Relaxed structures from a DFT study of these cases:
- a 2-atom Zn cluster on θ-TaN(0001), with a full layer of NH in the places of the next N
- a single Zn adatom on θ-TaN(0001), with a full layer of NH in the places of the next N
- a 3-atom Zn cluster on θ-TaN(0001), with a full layer of NH in the places of the next N
- a 4-atom Zn cluster on θ-TaN(0001), with a full layer of NH in the places of the next N
- a 5-atom Zn cluster on θ-TaN(0001), with a full layer of NH in the places of the next N
- a 6-atom Zn cluster on θ-TaN(0001), with a full layer of NH in the places of the next N

They can include metastable forms and reference structures, such as a clean host or a free molecule. Learned potentials proposed many of the starting structures, and made any amorphous part.

A slab (H12N48Ta48Zn), relaxed in PBEsol with the first 36 atoms held:
109
Lattice="10.1499 0 0 -5.0749 8.79 0 0 0 29.4" pbc="T T F"
Ta 0 0 2
Ta 5.075 0 2
Ta 2.537 1.465 2
Ta 7.612 1.465 2
Ta 0 2.93 2
Ta 5.075 2.93 2
Ta -2.538 4.395 2
Ta 2.537 4.395 2
Ta 0 5.86 2
Ta 5.075 5.86 2
Ta -2.538 7.325 2
Ta 2.537 7.325 2
N 3.383 0 3.44
N 8.458 0 3.44
N 0.846 1.465 3.44
N 5.921 1.465 3.44
N -1.692 2.93 3.44
N 3.383 2.93 3.44
N 0.846 4.395 3.44
N 5.921 4.395 3.44
N -1.692 5.86 3.44
N 3.383 5.86 3.44
N -4.229 7.325 3.44
N 0.846 7.325 3.44
Ta 0 0 4.88
Ta 5.075 0 4.88
Ta 2.537 1.465 4.88
Ta 7.612 1.465 4.88
Ta 0 2.93 4.88
Ta 5.075 2.93 4.88
Ta -2.538 4.395 4.88
Ta 2.537 4.395 4.88
Ta 0 5.86 4.88
Ta 5.075 5.86 4.88
Ta -2.538 7.325 4.88
Ta 2.537 7.325 4.88
N 3.383 0 6.308
N 8.458 0 6.308
N 0.846 1.465 6.309
N 5.92 1.465 6.308
N -1.692 2.93 6.308
N 3.383 2.93 6.308
N 0.846 4.395 6.308
N 5.921 4.395 6.308
N -1.692 5.86 6.308
N 3.383 5.86 6.308
N -4.229 7.325 6.309
N 0.846 7.325 6.308
Ta 0 0 7.759
Ta 5.075 0 7.758
Ta 2.537 1.465 7.758
Ta 7.612 1.465 7.758
Ta 0 2.93 7.758
Ta 5.075 2.93 7.758
Ta -2.538 4.395 7.758
Ta 2.537 4.395 7.758
Ta 0 5.86 7.758
Ta 5.075 5.86 7.758
Ta -2.538 7.325 7.758
Ta 2.537 7.325 7.758
N 3.383 0 9.157
N 8.459 0 9.158
N 0.845 1.464 9.158
N 5.921 1.465 9.157
N -1.692 2.93 9.157
N 3.383 2.93 9.157
N 0.846 4.395 9.157
N 5.92 4.395 9.157
N -1.692 5.86 9.157
N 3.383 5.86 9.158
N -4.23 7.326 9.158
N 0.846 7.325 9.157
Ta 0 0 10.618
Ta 5.075 0 10.613
Ta 2.537 1.464 10.612
Ta 7.612 1.465 10.612
Ta -0.001 2.93 10.612
Ta 5.075 2.93 10.613
Ta -2.538 4.395 10.613
Ta 2.537 4.395 10.613
Ta 0 5.86 10.612
Ta 5.074 5.86 10.612
Ta -2.538 7.325 10.612
Ta 2.538 7.325 10.612
N 3.384 0 11.844
N 8.452 0 11.846
N 0.849 1.47 11.846
N 5.92 1.465 11.844
N -1.692 2.931 11.844
N 3.383 2.931 11.844
N 0.846 4.396 11.844
N 5.921 4.395 11.844
N -1.692 5.86 11.844
N 3.383 5.86 11.844
N -4.226 7.32 11.846
N 0.845 7.325 11.844
H 3.379 0.001 12.864
H 8.434 0.001 12.869
H 0.859 1.488 12.869
H 5.922 1.466 12.864
H -1.689 2.927 12.864
H 3.383 2.931 12.864
H 0.846 4.396 12.864
H 5.921 4.397 12.864
H -1.692 5.862 12.864
H 3.386 5.865 12.864
H -4.216 7.304 12.869
H 0.847 7.327 12.864
Zn 5.074 8.789 14.847

A slab (H12N48Ta48Zn), relaxed in PBEsol with the first 36 atoms held:
109
Lattice="10.1499 0 0 -5.0749 8.79 0 0 0 29.4" pbc="T T F"
Ta 0 0 2
Ta 5.075 0 2
Ta 2.537 1.465 2
Ta 7.612 1.465 2
Ta 0 2.93 2
Ta 5.075 2.93 2
Ta -2.538 4.395 2
Ta 2.537 4.395 2
Ta 0 5.86 2
Ta 5.075 5.86 2
Ta -2.538 7.325 2
Ta 2.537 7.325 2
N 3.383 0 3.44
N 8.458 0 3.44
N 0.846 1.465 3.44
N 5.921 1.465 3.44
N -1.692 2.93 3.44
N 3.383 2.93 3.44
N 0.846 4.395 3.44
N 5.921 4.395 3.44
N -1.692 5.86 3.44
N 3.383 5.86 3.44
N -4.229 7.325 3.44
N 0.846 7.325 3.44
Ta 0 0 4.88
Ta 5.075 0 4.88
Ta 2.537 1.465 4.88
Ta 7.612 1.465 4.88
Ta 0 2.93 4.88
Ta 5.075 2.93 4.88
Ta -2.538 4.395 4.88
Ta 2.537 4.395 4.88
Ta 0 5.86 4.88
Ta 5.075 5.86 4.88
Ta -2.538 7.325 4.88
Ta 2.537 7.325 4.88
N 3.383 0 6.308
N 8.458 0 6.308
N 0.846 1.465 6.308
N 5.921 1.465 6.308
N -1.692 2.93 6.308
N 3.383 2.93 6.308
N 0.846 4.395 6.308
N 5.92 4.395 6.308
N -1.692 5.86 6.308
N 3.383 5.86 6.308
N -4.23 7.325 6.308
N 0.846 7.325 6.308
Ta 0 0 7.758
Ta 5.075 0 7.758
Ta 2.537 1.465 7.758
Ta 7.612 1.465 7.758
Ta 0 2.93 7.758
Ta 5.075 2.93 7.758
Ta -2.538 4.395 7.758
Ta 2.537 4.395 7.758
Ta 0 5.86 7.759
Ta 5.075 5.86 7.758
Ta -2.538 7.325 7.758
Ta 2.537 7.325 7.758
N 3.384 0 9.157
N 8.458 0 9.158
N 0.846 1.465 9.157
N 5.921 1.465 9.157
N -1.691 2.93 9.157
N 3.383 2.93 9.157
N 0.845 4.396 9.158
N 5.92 4.395 9.157
N -1.69 5.86 9.158
N 3.383 5.86 9.157
N -4.229 7.325 9.157
N 0.845 7.324 9.158
Ta 0 0 10.612
Ta 5.075 0 10.612
Ta 2.538 1.464 10.613
Ta 7.613 1.466 10.613
Ta 0 2.93 10.612
Ta 5.075 2.93 10.612
Ta -2.538 4.395 10.61
Ta 2.538 4.395 10.612
Ta 0 5.86 10.619
Ta 5.075 5.86 10.612
Ta -2.538 7.326 10.61
Ta 2.538 7.325 10.612
N 3.383 -0.001 11.843
N 8.459 0.001 11.844
N 0.846 1.464 11.843
N 5.921 1.465 11.843
N -1.692 2.931 11.844
N 3.384 2.93 11.843
N 0.85 4.389 11.846
N 5.92 4.395 11.843
N -1.701 5.86 11.843
N 3.384 5.86 11.843
N -4.229 7.325 11.843
N 0.849 7.331 11.846
H 8.459 0.001 12.864
H 0.846 1.465 12.863
H 5.921 1.464 12.864
H -1.681 2.947 12.865
H 3.384 2.93 12.864
H 0.858 4.369 12.871
H 5.923 4.396 12.863
H -1.73 5.859 12.867
H 3.379 5.86 12.864
H -4.227 7.324 12.863
H 0.857 7.349 12.871
H -1.682 8.776 12.864
Zn -0.035 5.853 14.75

A slab (H12N48Ta48Zn, net moment 1.1 μB), relaxed in r2SCAN+rVV10 with the first 36 atoms held:
109
Lattice="10.1499 0 0 -5.0749 8.79 0 0 0 29.4" pbc="T T F"
Ta 0 0 2
Ta 5.075 0 2
Ta 2.537 1.465 2
Ta 7.612 1.465 2
Ta 0 2.93 2
Ta 5.075 2.93 2
Ta -2.538 4.395 2
Ta 2.537 4.395 2
Ta 0 5.86 2
Ta 5.075 5.86 2
Ta -2.538 7.325 2
Ta 2.537 7.325 2
N 3.383 0 3.44
N 8.458 0 3.44
N 0.846 1.465 3.44
N 5.921 1.465 3.44
N -1.692 2.93 3.44
N 3.383 2.93 3.44
N 0.846 4.395 3.44
N 5.921 4.395 3.44
N -1.692 5.86 3.44
N 3.383 5.86 3.44
N -4.229 7.325 3.44
N 0.846 7.325 3.44
Ta 0 0 4.88
Ta 5.075 0 4.88
Ta 2.537 1.465 4.88
Ta 7.612 1.465 4.88
Ta 0 2.93 4.88
Ta 5.075 2.93 4.88
Ta -2.538 4.395 4.88
Ta 2.537 4.395 4.88
Ta 0 5.86 4.88
Ta 5.075 5.86 4.88
Ta -2.538 7.325 4.88
Ta 2.537 7.325 4.88
N 3.383 0 6.314
N 8.458 0 6.315
N 0.846 1.465 6.314
N 5.92 1.465 6.314
N -1.692 2.93 6.314
N 3.383 2.93 6.315
N 0.845 4.395 6.314
N 5.92 4.395 6.314
N -1.692 5.86 6.316
N 3.383 5.86 6.314
N -4.229 7.325 6.314
N 0.845 7.325 6.314
Ta 0 0 7.769
Ta 5.074 0 7.77
Ta 2.537 1.465 7.769
Ta 7.612 1.465 7.769
Ta -0.001 2.93 7.77
Ta 5.075 2.93 7.769
Ta -2.538 4.395 7.77
Ta 2.537 4.396 7.769
Ta 0 5.86 7.772
Ta 5.075 5.86 7.77
Ta -2.538 7.325 7.769
Ta 2.537 7.324 7.769
N 3.388 0 9.173
N 8.457 0 9.171
N 0.842 1.47 9.174
N 5.917 1.46 9.173
N -1.687 2.93 9.174
N 3.383 2.93 9.171
N 0.842 4.391 9.176
N 5.918 4.4 9.174
N -1.69 5.86 9.174
N 3.389 5.86 9.173
N 0.842 7.329 9.175
N 5.918 7.32 9.174
Ta 5.073 0.001 10.639
Ta 10.133 0 10.636
Ta 2.544 1.479 10.636
Ta 7.619 1.451 10.636
Ta -0.002 2.93 10.639
Ta 5.059 2.93 10.636
Ta -2.53 4.407 10.636
Ta 2.545 4.382 10.634
Ta -0.015 5.86 10.65
Ta 5.075 5.86 10.641
Ta -2.53 7.313 10.636
Ta 2.545 7.338 10.634
N 3.369 0.002 11.866
N 8.457 0 11.868
N 0.852 1.453 11.868
N 5.927 1.477 11.867
N 3.382 2.93 11.868
N 8.444 2.928 11.866
N 0.857 4.397 11.869
N 5.927 4.383 11.868
N -1.701 5.86 11.871
N 3.369 5.86 11.866
N -4.223 7.337 11.868
N 0.857 7.323 11.869
H 3.343 0.006 12.878
H 0.86 1.439 12.88
H 5.934 1.49 12.88
H 3.385 2.931 12.879
H 8.414 2.918 12.878
H 0.9 4.362 12.883
H 5.936 4.365 12.88
H -1.753 5.86 12.883
H 3.341 5.86 12.879
H -4.214 7.356 12.88
H 0.903 7.366 12.882
H 3.385 8.789 12.879
Zn 0.063 5.884 14.8

A slab (H12N48Ta48Zn), relaxed in RPBE with the first 36 atoms held:
109
Lattice="10.1499 0 0 -5.0749 8.79 0 0 0 29.4" pbc="T T F"
Ta 0 0 2
Ta 5.075 0 2
Ta 2.537 1.465 2
Ta 7.612 1.465 2
Ta 0 2.93 2
Ta 5.075 2.93 2
Ta -2.538 4.395 2
Ta 2.537 4.395 2
Ta 0 5.86 2
Ta 5.075 5.86 2
Ta -2.538 7.325 2
Ta 2.537 7.325 2
N 3.383 0 3.44
N 8.458 0 3.44
N 0.846 1.465 3.44
N 5.921 1.465 3.44
N -1.692 2.93 3.44
N 3.383 2.93 3.44
N 0.846 4.395 3.44
N 5.921 4.395 3.44
N -1.692 5.86 3.44
N 3.383 5.86 3.44
N -4.229 7.325 3.44
N 0.846 7.325 3.44
Ta 0 0 4.88
Ta 5.075 0 4.88
Ta 2.537 1.465 4.88
Ta 7.612 1.465 4.88
Ta 0 2.93 4.88
Ta 5.075 2.93 4.88
Ta -2.538 4.395 4.88
Ta 2.537 4.395 4.88
Ta 0 5.86 4.88
Ta 5.075 5.86 4.88
Ta -2.538 7.325 4.88
Ta 2.537 7.325 4.88
N 3.383 0 6.335
N 8.458 0 6.335
N 0.846 1.465 6.335
N 5.92 1.465 6.335
N -1.692 2.93 6.335
N 3.383 2.93 6.335
N 0.846 4.395 6.336
N 5.92 4.395 6.335
N -1.692 5.86 6.335
N 3.383 5.86 6.336
N -4.23 7.325 6.335
N 0.846 7.325 6.335
Ta 0 0 7.814
Ta 5.075 0 7.814
Ta 2.537 1.466 7.814
Ta 7.612 1.465 7.814
Ta 0 2.93 7.815
Ta 5.074 2.93 7.814
Ta -2.538 4.395 7.814
Ta 2.537 4.395 7.815
Ta 0 5.86 7.815
Ta 5.075 5.86 7.814
Ta -2.538 7.325 7.814
Ta 2.537 7.325 7.815
N 3.383 0.001 9.24
N 8.458 -0.001 9.24
N 0.845 1.466 9.24
N 5.92 1.465 9.239
N -1.692 2.929 9.24
N 3.383 2.931 9.241
N 0.845 4.396 9.242
N 5.921 4.395 9.24
N -1.691 5.86 9.239
N 3.383 5.86 9.242
N -4.229 7.325 9.24
N 0.845 7.324 9.241
Ta 0 0 10.725
Ta 5.075 0 10.725
Ta 2.537 1.466 10.725
Ta 7.612 1.464 10.723
Ta 0 2.931 10.727
Ta 5.075 2.931 10.725
Ta -2.538 4.394 10.723
Ta 2.537 4.396 10.728
Ta 0 5.86 10.727
Ta 5.075 5.86 10.726
Ta -2.538 7.326 10.723
Ta 2.537 7.325 10.727
N 3.383 0 11.981
N 8.459 0.002 11.983
N 0.846 1.464 11.984
N 5.921 1.466 11.982
N 3.384 2.929 11.984
N 8.456 2.929 11.981
N 0.844 4.397 11.987
N 5.923 4.395 11.983
N -1.696 5.86 11.978
N 3.386 5.861 11.985
N -4.228 7.325 11.983
N 0.844 7.326 11.986
H 3.385 0.004 12.998
H 8.467 0.008 13
H 0.847 1.463 13.002
H 5.921 1.47 13
H 3.391 2.924 13.001
H 8.442 2.909 12.997
H 0.844 4.393 13.005
H 5.936 4.4 13.001
H -1.706 5.857 12.996
H 3.387 5.861 13.002
H -4.218 7.324 13.001
H 0.841 7.334 13.004
Zn -0.389 5.874 15.836

A slab (H12N48Ta48Zn2), relaxed in PBEsol with the first 36 atoms held:
110
Lattice="10.1499 0 0 -5.0749 8.79 0 0 0 29.4" pbc="T T F"
Ta 0 0 2
Ta 5.075 0 2
Ta 2.537 1.465 2
Ta 7.612 1.465 2
Ta 0 2.93 2
Ta 5.075 2.93 2
Ta -2.538 4.395 2
Ta 2.537 4.395 2
Ta 0 5.86 2
Ta 5.075 5.86 2
Ta -2.538 7.325 2
Ta 2.537 7.325 2
N 3.383 0 3.44
N 8.458 0 3.44
N 0.846 1.465 3.44
N 5.921 1.465 3.44
N -1.692 2.93 3.44
N 3.383 2.93 3.44
N 0.846 4.395 3.44
N 5.921 4.395 3.44
N -1.692 5.86 3.44
N 3.383 5.86 3.44
N -4.229 7.325 3.44
N 0.846 7.325 3.44
Ta 0 0 4.88
Ta 5.075 0 4.88
Ta 2.537 1.465 4.88
Ta 7.612 1.465 4.88
Ta 0 2.93 4.88
Ta 5.075 2.93 4.88
Ta -2.538 4.395 4.88
Ta 2.537 4.395 4.88
Ta 0 5.86 4.88
Ta 5.075 5.86 4.88
Ta -2.538 7.325 4.88
Ta 2.537 7.325 4.88
N 3.383 0 6.308
N 8.458 0 6.308
N 0.845 1.465 6.308
N 5.92 1.465 6.308
N -1.692 2.93 6.308
N 3.383 2.93 6.308
N 0.846 4.395 6.308
N 5.92 4.395 6.308
N -1.692 5.86 6.308
N 3.383 5.86 6.308
N -4.229 7.325 6.308
N 0.845 7.325 6.308
Ta -0.001 0 7.758
Ta 5.074 0 7.758
Ta 2.537 1.465 7.758
Ta 7.612 1.466 7.758
Ta 0 2.93 7.758
Ta 5.075 2.93 7.758
Ta -2.537 4.395 7.757
Ta 2.538 4.395 7.759
Ta 0 5.86 7.758
Ta 5.075 5.86 7.758
Ta -2.538 7.325 7.758
Ta 2.537 7.325 7.758
N 3.382 0 9.157
N 8.457 0 9.157
N 0.845 1.464 9.157
N 5.92 1.466 9.157
N -1.692 2.93 9.156
N 3.384 2.93 9.158
N 0.846 4.395 9.158
N 5.92 4.395 9.158
N -1.692 5.861 9.156
N 3.385 5.86 9.158
N 0.845 7.326 9.157
N 5.92 7.324 9.157
Ta 5.073 0.001 10.612
Ta 10.148 -0.001 10.612
Ta 2.537 1.465 10.612
Ta 7.611 1.466 10.612
Ta 0 2.93 10.613
Ta 5.074 2.931 10.616
Ta -2.535 4.395 10.608
Ta 2.539 4.395 10.614
Ta 0 5.86 10.613
Ta 5.074 5.86 10.617
Ta -2.539 7.324 10.612
Ta 2.537 7.325 10.612
N 3.381 0 11.842
N 8.456 -0.001 11.842
N 0.844 1.464 11.842
N 5.923 1.459 11.843
N -1.691 2.929 11.842
N 3.375 2.928 11.846
N 0.844 4.395 11.844
N 5.93 4.394 11.844
N -1.691 5.86 11.842
N 3.376 5.861 11.846
N -4.227 7.33 11.844
N 0.844 7.325 11.842
H 3.382 0.004 12.862
H 5.919 1.444 12.869
H 0.845 1.457 12.863
H 3.362 2.909 12.872
H 8.447 2.926 12.863
H 0.846 4.394 12.864
H 5.974 4.391 12.87
H -1.702 5.862 12.863
H 3.363 5.877 12.872
H -4.231 7.341 12.87
H 0.845 7.33 12.863
H 3.381 8.785 12.862
Zn 5.071 2.965 14.736
Zn 5.074 5.808 14.736

A slab (H12N48Ta48Zn2), relaxed in PBEsol with the first 36 atoms held:
110
Lattice="10.1499 0 0 -5.0749 8.79 0 0 0 29.4" pbc="T T F"
Ta 0 0 2
Ta 5.075 0 2
Ta 2.537 1.465 2
Ta 7.612 1.465 2
Ta 0 2.93 2
Ta 5.075 2.93 2
Ta -2.538 4.395 2
Ta 2.537 4.395 2
Ta 0 5.86 2
Ta 5.075 5.86 2
Ta -2.538 7.325 2
Ta 2.537 7.325 2
N 3.383 0 3.44
N 8.458 0 3.44
N 0.846 1.465 3.44
N 5.921 1.465 3.44
N -1.692 2.93 3.44
N 3.383 2.93 3.44
N 0.846 4.395 3.44
N 5.921 4.395 3.44
N -1.692 5.86 3.44
N 3.383 5.86 3.44
N -4.229 7.325 3.44
N 0.846 7.325 3.44
Ta 0 0 4.88
Ta 5.075 0 4.88
Ta 2.537 1.465 4.88
Ta 7.612 1.465 4.88
Ta 0 2.93 4.88
Ta 5.075 2.93 4.88
Ta -2.538 4.395 4.88
Ta 2.537 4.395 4.88
Ta 0 5.86 4.88
Ta 5.075 5.86 4.88
Ta -2.538 7.325 4.88
Ta 2.537 7.325 4.88
N 3.383 0 6.308
N 8.458 0 6.308
N 0.846 1.465 6.308
N 5.921 1.465 6.308
N -1.692 2.93 6.308
N 3.383 2.93 6.308
N 0.846 4.395 6.308
N 5.921 4.395 6.308
N -1.692 5.86 6.308
N 3.383 5.86 6.308
N -4.229 7.325 6.308
N 0.846 7.325 6.308
Ta 0 0 7.758
Ta 5.074 0 7.758
Ta 2.537 1.465 7.758
Ta 7.612 1.465 7.758
Ta 0 2.93 7.758
Ta 5.075 2.93 7.757
Ta -2.538 4.395 7.758
Ta 2.538 4.395 7.758
Ta 0 5.86 7.758
Ta 5.075 5.86 7.758
Ta -2.538 7.325 7.758
Ta 2.538 7.325 7.758
N 3.383 0 9.157
N 8.458 0 9.157
N 0.845 1.466 9.157
N 5.921 1.465 9.156
N -1.692 2.931 9.157
N 3.383 2.93 9.156
N 0.846 4.395 9.157
N 5.921 4.396 9.157
N -1.692 5.859 9.157
N 3.385 5.86 9.157
N 0.846 7.325 9.157
N 5.92 7.324 9.157
Ta 0 0 10.612
Ta 5.074 -0.001 10.612
Ta 2.537 1.464 10.612
Ta 7.612 1.466 10.613
Ta 0 2.931 10.612
Ta 5.074 2.928 10.609
Ta -2.538 4.395 10.616
Ta 2.538 4.395 10.613
Ta 0 5.86 10.612
Ta 5.075 5.86 10.616
Ta -2.538 7.324 10.614
Ta 2.539 7.326 10.612
N 3.384 0.001 11.843
N 8.459 0.001 11.843
N 0.846 1.466 11.842
N 5.92 1.464 11.842
N -1.689 2.926 11.844
N 3.382 2.929 11.842
N 0.846 4.396 11.843
N 5.917 4.388 11.844
N -1.688 5.865 11.846
N 3.378 5.86 11.844
N -4.227 7.331 11.846
N 0.846 7.326 11.842
H 3.386 0.006 12.863
H 0.843 1.471 12.863
H 5.926 1.47 12.863
H -1.678 2.924 12.87
H 3.385 2.937 12.863
H 0.84 4.398 12.863
H 5.9 4.354 12.871
H -1.673 5.866 12.872
H 3.37 5.869 12.87
H -4.232 7.347 12.872
H 0.852 7.325 12.863
H 3.389 8.786 12.863
Zn 5.084 5.802 14.749
Zn 7.557 4.376 14.768

A slab (H12N48Ta48Zn2), relaxed in PBEsol with the first 36 atoms held:
110
Lattice="10.1499 0 0 -5.0749 8.79 0 0 0 29.4" pbc="T T F"
Ta 0 0 2
Ta 5.075 0 2
Ta 2.537 1.465 2
Ta 7.612 1.465 2
Ta 0 2.93 2
Ta 5.075 2.93 2
Ta -2.538 4.395 2
Ta 2.537 4.395 2
Ta 0 5.86 2
Ta 5.075 5.86 2
Ta -2.538 7.325 2
Ta 2.537 7.325 2
N 3.383 0 3.44
N 8.458 0 3.44
N 0.846 1.465 3.44
N 5.921 1.465 3.44
N -1.692 2.93 3.44
N 3.383 2.93 3.44
N 0.846 4.395 3.44
N 5.921 4.395 3.44
N -1.692 5.86 3.44
N 3.383 5.86 3.44
N -4.229 7.325 3.44
N 0.846 7.325 3.44
Ta 0 0 4.88
Ta 5.075 0 4.88
Ta 2.537 1.465 4.88
Ta 7.612 1.465 4.88
Ta 0 2.93 4.88
Ta 5.075 2.93 4.88
Ta -2.538 4.395 4.88
Ta 2.537 4.395 4.88
Ta 0 5.86 4.88
Ta 5.075 5.86 4.88
Ta -2.538 7.325 4.88
Ta 2.537 7.325 4.88
N 3.383 0 6.308
N 8.458 0 6.308
N 0.846 1.465 6.308
N 5.921 1.465 6.308
N -1.692 2.93 6.308
N 3.383 2.93 6.308
N 0.846 4.395 6.308
N 5.921 4.395 6.308
N -1.692 5.86 6.308
N 3.383 5.86 6.308
N -4.229 7.325 6.308
N 0.846 7.325 6.308
Ta 0 0 7.758
Ta 5.074 0 7.758
Ta 2.537 1.465 7.758
Ta 7.612 1.465 7.758
Ta 0 2.93 7.758
Ta 5.075 2.93 7.757
Ta -2.538 4.395 7.759
Ta 2.537 4.395 7.758
Ta 0 5.86 7.758
Ta 5.075 5.86 7.758
Ta -2.538 7.325 7.758
Ta 2.537 7.325 7.758
N 3.383 0 9.157
N 8.458 0 9.158
N 0.845 1.465 9.157
N 5.921 1.465 9.156
N -1.692 2.931 9.158
N 3.383 2.931 9.156
N 0.846 4.395 9.157
N 5.922 4.396 9.157
N -1.693 5.858 9.158
N 3.384 5.86 9.157
N -4.23 7.324 9.157
N 0.846 7.325 9.157
Ta 0 0 10.612
Ta 5.074 0 10.611
Ta 2.537 1.466 10.612
Ta 7.612 1.466 10.613
Ta 0 2.931 10.612
Ta 5.074 2.928 10.609
Ta -2.538 4.395 10.618
Ta 2.538 4.396 10.613
Ta 0 5.86 10.612
Ta 5.076 5.86 10.613
Ta -2.538 7.324 10.614
Ta 2.538 7.326 10.613
N 3.384 0.002 11.842
N 8.46 0 11.843
N 0.847 1.465 11.842
N 5.92 1.463 11.841
N -1.688 2.924 11.845
N 3.383 2.931 11.843
N 0.846 4.396 11.843
N 5.914 4.388 11.842
N -1.687 5.866 11.847
N 3.379 5.861 11.842
N -4.226 7.329 11.846
N 0.845 7.326 11.842
H 3.387 0.012 12.862
H 0.848 1.461 12.863
H 5.928 1.464 12.862
H -1.674 2.915 12.873
H 3.384 2.936 12.864
H 0.836 4.395 12.863
H 5.874 4.365 12.868
H -1.671 5.875 12.873
H 3.386 5.87 12.868
H -4.224 7.347 12.871
H 0.842 7.324 12.862
H 3.393 8.783 12.863
Zn 7.578 4.378 14.684
Zn 5.098 5.802 14.837

A slab (H12N48Ta48Zn2, net moment 1.1 μB), relaxed in r2SCAN+rVV10 with the first 36 atoms held:
110
Lattice="10.1499 0 0 -5.0749 8.79 0 0 0 29.4" pbc="T T F"
Ta 0 0 2
Ta 5.075 0 2
Ta 2.537 1.465 2
Ta 7.612 1.465 2
Ta 0 2.93 2
Ta 5.075 2.93 2
Ta -2.538 4.395 2
Ta 2.537 4.395 2
Ta 0 5.86 2
Ta 5.075 5.86 2
Ta -2.538 7.325 2
Ta 2.537 7.325 2
N 3.383 0 3.44
N 8.458 0 3.44
N 0.846 1.465 3.44
N 5.921 1.465 3.44
N -1.692 2.93 3.44
N 3.383 2.93 3.44
N 0.846 4.395 3.44
N 5.921 4.395 3.44
N -1.692 5.86 3.44
N 3.383 5.86 3.44
N -4.229 7.325 3.44
N 0.846 7.325 3.44
Ta 0 0 4.88
Ta 5.075 0 4.88
Ta 2.537 1.465 4.88
Ta 7.612 1.465 4.88
Ta 0 2.93 4.88
Ta 5.075 2.93 4.88
Ta -2.538 4.395 4.88
Ta 2.537 4.395 4.88
Ta 0 5.86 4.88
Ta 5.075 5.86 4.88
Ta -2.538 7.325 4.88
Ta 2.537 7.325 4.88
N 3.383 0 6.314
N 8.458 0 6.315
N 0.845 1.465 6.314
N 5.92 1.465 6.314
N -1.692 2.93 6.314
N 3.384 2.93 6.315
N 0.846 4.395 6.314
N 5.92 4.395 6.315
N -1.692 5.86 6.315
N 3.384 5.86 6.314
N -4.23 7.324 6.314
N 0.846 7.325 6.314
Ta 0 -0.001 7.769
Ta 5.074 0 7.77
Ta 2.538 1.465 7.768
Ta 7.612 1.466 7.77
Ta 0 2.93 7.769
Ta 5.075 2.93 7.772
Ta -2.538 4.395 7.77
Ta 2.538 4.395 7.768
Ta 0 5.86 7.769
Ta 5.075 5.86 7.773
Ta -2.538 7.324 7.769
Ta 2.537 7.325 7.769
N 8.458 0.001 9.171
N 0.843 1.47 9.172
N 5.917 1.461 9.176
N -1.686 2.93 9.174
N 3.385 2.929 9.172
N 0.843 4.39 9.172
N 5.917 4.4 9.178
N -1.692 5.86 9.171
N 3.39 5.861 9.174
N 0.842 7.33 9.173
N 5.917 7.319 9.175
N -1.686 8.789 9.173
Ta 5.073 0 10.639
Ta 10.134 0 10.634
Ta 2.544 1.477 10.633
Ta 7.62 1.452 10.638
Ta 0.001 2.93 10.639
Ta 5.058 2.93 10.648
Ta -2.527 4.408 10.634
Ta 2.545 4.382 10.633
Ta -0.015 5.86 10.636
Ta -2.53 7.31 10.637
Ta 2.544 7.34 10.634
Ta 5.074 5.86 10.653
N 3.368 0.001 11.866
N 0.853 1.453 11.866
N 5.929 1.471 11.869
N 3.371 2.93 11.866
N 8.447 2.93 11.866
N 0.855 4.406 11.866
N 5.936 4.383 11.872
N -1.69 5.86 11.867
N 3.359 5.86 11.867
N -4.219 7.345 11.868
N 0.853 7.313 11.866
N 3.384 8.789 11.867
H 3.363 0.014 12.879
H 0.861 1.437 12.878
H 5.954 1.447 12.884
H 3.308 2.916 12.878
H 8.449 2.924 12.878
H 0.859 4.421 12.879
H 6.019 4.358 12.883
H -1.683 5.867 12.879
H 3.262 5.869 12.878
H 0.862 7.306 12.879
H -4.186 7.417 12.88
H 3.403 8.767 12.879
Zn 4.972 5.879 14.749
Zn 4.938 3.027 14.833
